Simulation summary

Q: What does r2SCAN with spin–orbit coupling give for CaCoPtGe₂ (space group I-4m2)?
A: The mL(Co) with spins along the c direction is 0.046 Bohr magnetons and the μ_orb of Co (spins ∥ [1 −1 0]) is 0.058 Bohr magnetons.

Task: estimate the r2SCAN with spin–orbit coupling result for Ti₂MnCoRh₂Ga₂ (space group P-4m2).
Answer: mL(Mn) with spins along the c direction 0.018 Bohr magnetons and orbital moment per Mn atom (M ∥ a) 0.016 Bohr magnetons

Task: estimate the r2SCAN with spin–orbit coupling result for Cr2Rh6Ir (space group C2/m).
Answer: mL(Cr) with the spin axis along [1 0 0.52] 0.030 Bohr magnetons, mL(Ir) with the spin axis along [1 0 0.52] 0.118 Bohr magnetons, m_orb(Cr) for M ∥ b 0.016 Bohr magnetons and m_orb(Ir) for M ∥ b 0.072 Bohr magnetons

Q: What does r2SCAN with spin–orbit coupling give for LaCo₂GaC (space group Cmcm)?
A: The m_orb(Ga) for M ∥ b is -0.002 Bohr magnetons and the orbital moment per Ga atom (M ∥ a) is -0.002 Bohr magnetons.